Calculated properties

crystal  space group  theory  remark  E<sub>mix</sub> (ref. InSb<sub>2</sub>S<sub>4</sub>F and InSb<sub>2</sub>S<sub>4</sub>Cl, both C2/m) [meV per atom]
In<sub>2</sub>Sb<sub>4</sub>S<sub>8</sub>ClF  Cm  SOGGA11  doubtful: it includes the strain energy of another functional's geometry  -4.754